Simulation summary

r2SCAN gives Ca3C3Se (space group P1) a formation energy from the elements of -0.76 eV atom⁻¹.

r2SCAN predicts that IrNi7 (space group Fm-3m) has a formation energy from the elements of 0.01 eV atom⁻¹.

r2SCAN gives GaHf2Ge (space group P2_1/m) a formation energy from the elements of -0.70 eV atom⁻¹.

r2SCAN predicts that Ti8CN4 (space group P-4m2) has a formation energy from the elements of -1.44 eV atom⁻¹.

r2SCAN gives InAgZrMg (space group Pmmm) a formation energy from the elements of -0.22 eV atom⁻¹.

r2SCAN gives Cu5Pd6S (space group Immm) a formation energy from the elements of -0.12 eV atom⁻¹.

r2SCAN+U gives CoCdLi2F6 (space group R3) a formation energy from the elements of -2.70 eV atom⁻¹.

r2SCAN predicts that NiCaAs (space group P-6m2) has a formation energy from the elements of -0.91 eV atom⁻¹.

r2SCAN+rVV10 gives ZnBiBa2S5 (space group Cmc2_1) a formation energy from the elements of -1.38 eV atom⁻¹.

r2SCAN gives AlPdMgSc (space group F-43m) a formation energy from the elements of -0.59 eV atom⁻¹.

r2SCAN+rVV10 predicts that Y6Te5Se (space group C2/m) has a formation energy from the elements of -1.64 eV atom⁻¹.

r2SCAN predicts that Ti6SnSb (space group Pm-3) has a formation energy from the elements of -0.39 eV atom⁻¹.

r2SCAN gives Fe11MoLa (space group Imm2) a formation energy from the elements of 0.11 eV atom⁻¹.

r2SCAN+rVV10 gives GaTlLi2Se4 (space group I-4) a formation energy from the elements of -0.88 eV atom⁻¹.

r2SCAN gives Ga2CuBa (space group R-3m) a formation energy from the elements of -0.36 eV atom⁻¹.

r2SCAN gives KCaHfSbO6 (space group F-43m) a formation energy from the elements of -2.68 eV atom⁻¹.